Calculated properties

When Ca4K2Si8O21 (P-1) is calculated with DFT-r2SCAN, the valence-band hole effective mass at an angle of 13° to a is 7.6 mₑ and the hole effective mass at 7° from the b axis is 31 mₑ.
We ran DFT-r2SCAN on LaSe2O6 (P21/c) and found that its mh at 13° to the (001) plane normal is 4.1 mₑ, its b-axis hole mass mh,b is 6.5 mₑ and its valence-band hole effective mass at an angle of 13° to a is 12 mₑ.
We ran r2SCAN+rVV10 on AgBr2Cl (Cm) and found that its b-axis hole mass mh,b is 0.67 mₑ, its effective hole mass along the crystallographic c axis is 0.91 mₑ and its hole effective mass perpendicular to the bc plane is 7.8 mₑ.
When Zn3OF4 (Cc) is calculated with DFT-r2SCAN, the hole effective mass at 6° from the c axis is 5.7 mₑ and the mh at 6° to the (100) plane normal is 33 mₑ.
When KCoPO4·H2O (Pc) is calculated with r2SCAN+U, the hole effective mass at 15° from the c axis is 3.7 mₑ and the mh at 15° to the (100) plane normal is 9.0 mₑ.
We ran DFT-r2SCAN on lithium radium tantalum nitride (Li3Ra2TaN4) (C2/c) and found that its hole effective mass along [101] is 0.92 mₑ, its mh* at 2° from [10−1] is 6.6 mₑ and its b-axis hole mass mh,b is 11 mₑ.
We ran DFT-r2SCAN on lithium barium tungsten nitride (LiBa4W2N7) (P2/c) and found that its b-axis hole mass mh,b is 5.9 mₑ, its mh at 8° to the (100) plane normal is 6.4 mₑ and its hole effective mass at 8° from the c axis is 17 mₑ.
When C5H6F6O2 (P1) is calculated with r2SCAN+rVV10, the b-axis hole mass mh,b is 3.6 mₑ.
When thallium calcium uranium selenide (Tl2CaUSe4) (P2/m) is calculated with r2SCAN+rVV10, the b-axis hole mass mh,b is 0.71 mₑ, the mh at 3° to the (100) plane normal is 5.5 mₑ and the hole effective mass at 3° from the c axis is 25 mₑ.
When rubidium tantalum nitride (RbTaN2) (I-42d) is calculated with DFT-r2SCAN, the hole effective mass in the ab plane is 0.80 mₑ and the effective hole mass along the crystallographic c axis is 1.3 mₑ.
When AlBaSi4O3N5 (Cmc21) is calculated with DFT-r2SCAN, the effective hole mass along the crystallographic c axis is 3.4 mₑ and the hole effective mass along a is 14 mₑ.
We ran r2SCAN+U on LiMnVO4 (Cmcm) and found that its b-axis hole mass mh,b is 4.6 mₑ, its hole effective mass along a is 8.3 mₑ and its effective hole mass along the crystallographic c axis is 11 mₑ.
We ran r2SCAN+rVV10 on rubidium potassium lead antimonide (RbKPb2Sb2) (P3m1) and found that its hole effective mass in the ab plane is 0.43 mₑ and its effective hole mass along the crystallographic c axis is 0.26 mₑ.
When lithium chromium oxide (Li2CrO3) (C2/c) is calculated with r2SCAN+U, the hole effective mass at 5° from the c axis is 3.1 mₑ, the b-axis hole mass mh,b is 3.5 mₑ and the mh at 5° to the (100) plane normal is 18 mₑ.
We ran DFT-r2SCAN on bismuth aluminum molybdenum oxide (Bi3AlMo2O12) (C2/c) and found that its hole effective mass at 5° from the c axis is 1.4 mₑ, its mh at 5° to the (100) plane normal is 3.0 mₑ and its b-axis hole mass mh,b is 7.0 mₑ.
When magnesium zinc telluride (MgZnTe2) (P-4m2) is calculated with r2SCAN+rVV10, the hole effective mass in the ab plane is 0.67 mₑ and the effective hole mass along the crystallographic c axis is 0.76 mₑ.
When CaFe(NO)(CN)5·4H2O (P-1) is calculated with r2SCAN+rVV10, the hole effective mass along a is 3.4 mₑ.
When C14H20N2O4 (C2/c) is calculated with r2SCAN+rVV10, the hole effective mass at 8° from the c axis is 8.8 mₑ, the b-axis hole mass mh,b is 18 mₑ and the mh at 8° to the (100) plane normal is 27 mₑ.
We ran r2SCAN+U+rVV10 on MgNiF6 (R-3m) and found that its hole effective mass in the ab plane is 9.2 mₑ and its effective hole mass along the crystallographic c axis is 11 mₑ.
When C7H4OBr2 (P21/m) is calculated with r2SCAN+rVV10, the hole effective mass at 12° from the c axis is 0.87 mₑ, the mh at 12° to the (100) plane normal is 1.4 mₑ and the b-axis hole mass mh,b is 2.2 mₑ.
We ran r2SCAN+rVV10 on GaCuI2Br2 (P1) and found that its hole effective mass at 5° from the c axis is 1.8 mₑ, its mh* at 10° from [1−10] is 3.3 mₑ and its mh* at 17° from [111] is 6.3 mₑ.
When barium cerium iron oxide (Ba2CeFe2O6) (R-3m) is calculated with r2SCAN+U, the hole effective mass in the ab plane is 7.3 mₑ and the effective hole mass along the crystallographic c axis is 2.2 mₑ.
When cesium barium copper hydride (Cs2BaCu2H6) (C2/m) is calculated with DFT-r2SCAN, the b-axis hole mass mh,b is 1.2 mₑ, the mh at 18° to the (001) plane normal is 6.1 mₑ and the valence-band hole effective mass at an angle of 18° to a is 8.5 mₑ.
When calcium manganese fluoride (CaMnF5) (P21/c) is calculated with r2SCAN+U, the effective hole mass along the crystallographic c axis is 2.7 mₑ and the b-axis hole mass mh,b is 33 mₑ.